SevenNet-0+D3(BJ) (machine-learned potential) run on Cd₂Cs₂SSe₂ (space group C2/m), +1% biaxial strain in the (100) plane finished: E_strain = 0.696 meV per atom, mean in-plane normal stress in the tension-positive convention = 0.330 GPa
PET-OMat-S (machine-learned potential) run on RbMgBi (space group P4/nmm), -0.75% biaxial strain in the (110) plane finished: E_strain = 0.470 meV per atom, mean in-plane normal stress in the tension-positive convention = -0.281 GPa
HSE06+D3 run on hexagonal mercury oxide, +2.4% uniaxial strain along [0001], other dimensions held finished: E_strain = 1.468 meV per atom, axial stress under uniaxial loading (tensile positive) = 1.440 GPa
optB86b-vdW run on cadmoselite (cadmium(II) selenide), -0.5% biaxial strain in the (0001) plane finished: E_strain = 0.447 meV per atom, mean in-plane normal stress in the tension-positive convention = -0.378 GPa
LDA run on 3R-CuO₂Y, +3% shear strain between [11-20] and [1-100] finished: E_strain = 2.621 meV per atom, shear stress τ = 1.851 GPa
PET-MAD-S 1.6+D3(BJ) (machine-learned potential) run on beta-lead(IV) oxide, +1.5% biaxial strain in the (110) plane finished: E_strain = 7.170 meV per atom, mean in-plane normal stress in the tension-positive convention = 5.284 GPa
r2SCAN run on C₂GeSi (space group P-4m2), +1.2% biaxial strain in the (001) plane finished: E_strain = 4.016 meV per atom, mean in-plane normal stress in the tension-positive convention = 4.855 GPa
LAK run on Ga2AlN3 (space group I-4m2), +0.8% uniaxial strain along [110] finished: E_strain = 0.291 meV per atom, axial stress under uniaxial loading (tensile positive) = 1.401 GPa